crystal; symmetry; case; method; IP [eV]
MgCdSTe; R3m; (11-20) surface, 6.5 Å film; AM05; 5.35
BaSrNCl(11-20) surface; R3m, No. 160; thickness t = 15.7 Å; TASK; 1.78
H2Cd2O3; P-3m1, No. 164; 2D form, number of layers: 2; r²SCAN; 3.99
In4GaP2As3(1 0 0) surface; C2, No. 5; thickness t = 18.7 Å; r2SCAN+D3(BJ)-ATM; 4.74
In2GaAs2Sb(1 0 0) surface; I-4m2, No. 119; thickness t = 8.6 Å; r²SCAN; 4.78
ordered CdS0.6Te0.4(11-20) surface; R3m, No. 160; thickness t = 6.4 Å; optPBE-vdW; 5.71
GaAl2PSb2(1 0 0) surface; Imm2, No. 44; thickness t = 10.5 Å; vdW-DF2; 5.10
InSeO3F(0 0 1) surface; P-1, No. 2; thickness t = 13.1 Å; WC; 6.81